Computed values

We ran DFT-LDA on an ordered NiGe0.5Si0.5(010) slab (Pmc21) (5.6 Å slab) and found that its work function is 4.50 eV.

We ran GGA-PBEsol on a NbGeSb(100) slab (P4/nmm) (3.7 Å slab) and found that its work function is 4.30 eV.

We ran GGA-PBEsol on a B2 FeCo(110) slab (5.9 Å slab) and found that its work function is 4.99 eV.

We ran GGA-PBE on an Al2CuAg(010) slab (Cm) (8.9 Å slab) and found that its work function is 4.36 eV.